Experimentally, KN3 (I4/mcm) has an electronic permittivity of 2.3. We ran LDA on tetragonal potassium azide [I4/mcm] and found that its optical permittivity ε_opt is 2.77.

As measured, AlN (P63mc) has an electronic permittivity of 4.6. We ran revPBE on AlN (aluminum nitride) and found that its optical permittivity ε_opt is 4.57.

When monazite lanthanum phosphate is calculated with revPBE, the optical permittivity ε_opt is 3.50.

We ran HSE06+D3 on orthorhombic Mg3(BO3)2 (magnesium orthoborate) [Pnnm] and found that its optical permittivity ε_opt is 2.71.

We ran r²SCAN on high-temperature monoclinic Bi2MoO6 (geometry optimized at the r²SCAN-D4 level) and found that its optical permittivity ε_opt is 5.11.

As measured, ZnTe (F-43m) has an electronic permittivity of 7.28 (sphalerite). When ZnTe [F-43m] (on the r2SCAN+rVV10 structure) is calculated with r²SCAN+rVV10 with independent particles and r²SCAN+rVV10's gap, the optical permittivity ε_opt is 8.10.

We ran HSE06 on inverse spinel cobalt gallate [Imma] (structure relaxed with r2SCAN+rVV10) (remark: on the structure from r²SCAN+rVV10) and found that its optical permittivity ε_opt is 3.89.

When orthorhombic BiMg2O6V [Pnma] is calculated with BLYP, the optical permittivity ε_opt is 3.86.

As measured, NaClO3 (P213) has an electronic permittivity of 2.26 (square of refractive index, labelled sodium D line). We ran HSE06+D3 on NaClO3 [P213] and found that its optical permittivity ε_opt is 2.26.

In experiments on Sb2Te3 (R-3m), the electronic permittivity is 51 (in the basal plane, 300 K, infrared reflectance). We ran r²SCAN+rVV10 with independent particles and G0W0's gap on rhombohedral Sb2Te3 [R-3m] (on the r2SCAN+rVV10 structure) and found that its optical permittivity ε_opt is 38.1.

When dolomite calcium magnesium carbonate (structure relaxed with r2SCAN+rVV10) is calculated with r²SCAN, the optical permittivity ε_opt is 2.67.

When CdIn2S4 (Fd-3m) is measured, the electronic permittivity is 6.5. We ran GGA-PBEsol on cubic CdIn2S4 (cadmium indium sulfide) [Fd-3m] and found that its optical permittivity ε_opt is 7.37.